TbBrCl2 (C2/m)
functional: r²SCAN+rVV10
V/N: 31.7 Å³/atom

intermetallic Ba2SrMg (P4/mmm)
functional: r2SCAN
bare intraband plasma frequency ħω_p: 2.66 eV
minimum Drude plasma frequency over polarization directions: 2.14 eV
energy of the lowest-lying plasmon: 7.28 eV
localised surface plasmon Q factor (−ε_1/ε_2) for 633 nm light: 0.79
solar absorptance α_s (opaque): 42 %
luminous transmittance of a 10 nm thick film: 54 %